| compound | space group | case | theory | result | lab value |
|---|---|---|---|---|---|
| PbHf24Si7O64 | P-42m | gap: HSE06 | the Bethe-Salpeter equation (on r²SCAN's bands) | binding energy of the lowest singlet exciton by the Bethe-Salpeter equation 0.634 eV; height of the lowest singlet exciton above the lowest triplet 277.7 meV | - |
| (311)-oriented ZrSn2O6 surface | Pbcn | - | r2SCAN meta-GGA | ionization energy 7.0 eV | - |
| Zr6C2N | P4_2/mnm | - | r²SCAN+rVV10 | volume 17 Å³/atom | - |
| Sr2Al2SiO7 | P2_1 | - | HSE06 hybrid DFT | computed least direct gap 6.21 eV | Sr2Al2SiO7 (tetragonal, P-421m): optical gap = 5.72 eV (powder, host absorption edge, undoped, diffuse reflectance) |
| ZnAlAsSe | R3m | - | r2SCAN meta-GGA | volume 23 Å³/atom | - |
| Zn2FeInTi2(PO4)6 | R3 | - | r²SCAN+U | density 3.63 g/cm³; energy above competing phases 25 meV/atom | - |
| Ta5Mo4Fe | R-3m | (11-20) surface | r2SCAN meta-GGA | surface energy 2.8 J/m2 | - |
| Ba2In2Sb3 | C2/m | - | r²SCAN+rVV10 | density 5.81 g/cm³; energy above competing phases 36 meV/atom; cohesive energy 3.40 eV/atom; states at Fermi level 0.17 per eV per atom | - |
| (010)-oriented La2WN3 surface | C2/m | - | r2SCAN meta-GGA | surface energy 0.9 J/m2 | - |
| Cu7PS6 | P2_13 | - | r2SCAN meta-GGA | electronic permittivity by r2SCAN 9.11 | - |
| Nb4O5 | Cmmm | neutral O vacancy (VO) | r2SCAN meta-GGA | change of the net moment by a vacancy 0.00 μB | - |
| (100)-oriented NbVO5 surface | Pnma | - | r2SCAN meta-GGA | ionization energy 8.6 eV | - |
| Co3S4 | Fd-3m | - | r2SCAN meta-GGA | largest atomic moment 2.00 μB; magnetisation 0.00 T; lead of parallel spins over the best other order -128 meV per magnetic atom | - |
| LiHg2AlTe4 | Pmn2_1 | - | r²SCAN+rVV10 | density 6.10 g/cm³; energy above competing phases 7 meV/atom; cohesive energy 2.58 eV/atom | - |
| Ag2InGaS4 | I-4 | neutral Ag vacancy (VAg) | r²SCAN+rVV10 | change of the net moment by a vacancy 0.00 μB | - |
| (101)-oriented CaCu2SnSe4 surface | I-4 | - | r2SCAN meta-GGA | surface energy 0.3 J/m2 | - |
| NaGe3SbTe5 | R3m | - | r²SCAN+rVV10 | density 5.84 g/cm³; energy above competing phases 30 meV/atom; cohesive energy 3.09 eV/atom | - |
| (010)-oriented Zr3ZnN surface | Cmcm | - | r2SCAN meta-GGA | surface energy 1.8 J/m2 | - |
| Lu5Pd4Si6 | Immm | - | r2SCAN meta-GGA | energy of formation -1.0 eV/atom | - |
| YHf7O16 | Fm-3m | - | r²SCAN0 | energy of formation -3.7 eV/atom | - |
| TaBO4 | I41/amd | - | r²SCAN+rVV10 | energy of formation -3.0 eV/atom | - |
| (33-1)-oriented Cd11Pd(CN2)12 surface | C2/m | - | r2SCAN meta-GGA | ionization energy 4.8 eV | - |
| (0001)-oriented SiSe2 surface | P-3m1 | - | r²SCAN+rVV10 | surface energy 0.1 J/m2 | - |
| PtGeTe | P2_13 | - | r²SCAN+rVV10 | Debye mean of the sound speeds 2.96 km/s; highest sound speed in any direction 4.93 km/s; lowest sound speed in any direction 2.45 km/s; acoustic impedance of a polycrystal 49.3 MRayl; least lattice thermal conductivity at 300 K by Cahill's model 0.69 W/(m K) | - |
| Sc3O | P6_322 | - | r2SCAN meta-GGA | largest atomic moment 0.21 μB; magnetisation 0.00 T; size of the spin polarisation at Fermi level 0.00 %; lead of parallel spins over the best other order -5 meV per magnetic atom | - |
| Cu2CdSnTe2S2 | Fmm2 | - | HSE06 hybrid DFT | computed band gap 0.6 eV | - |
| ScIn2Te4 | R-3m | - | r²SCAN+rVV10 | exfoliation energy 19.6 meV/Å²; exfoliation energy without the dispersion term 6.55 meV/Å² | - |
| Zr6ON5 | C2/m | - | RPBE | adsorption energy of H by RPBE -0.39 eV | - |
| GaGeO3 | P-31m | - | an optimally tuned hybrid with spin-orbit coupling | computed band gap 4.8 eV | - |
| double perovskite Ba2ZnWO6 | - | - | HSE06 hybrid DFT | complexity factor of the electrons in HSE06 3.3; electron mass in HSE06, in the lightest direction 1.59 mₑ; electron mass in HSE06, in the heaviest direction 1.59 mₑ; least vertical distance from the electrons' band to the next, near its edge, in HSE06 0.63 eV; assured complexity factor of the electrons in HSE06 3.3; assured density-of-states mass of the electrons in HSE06 3.50 mₑ | - |
| Sb2O3 | Fd-3m | - | r2SCAN meta-GGA | net moment 0.0 μB/atom | - |
| (110)-oriented Fe5Co surface | Cmmm | - | r2SCAN meta-GGA | surface energy 2.7 J/m2 | - |